compound  system  functional  result
gaseous MgCp⁺  singlet, cation of: (cyclopentadienyl)magnesium  ωB97X-D3(BJ)  Hirshfeld charge on the Mg atom 1.00 e; Hirshfeld charge on the cyclopentadienyl ligand 0.01 e
gaseous Mg(OH)2⁻  doublet, anion of: dihydroxomagnesium  ωB97X-D3(BJ)  Hirshfeld charge on the Mg atom -0.02 e; Hirshfeld charge on each hydroxo ligand -0.49 e; Hirshfeld spin population on the Mg atom 0.87; Hirshfeld spin population on each hydroxo ligand 0.07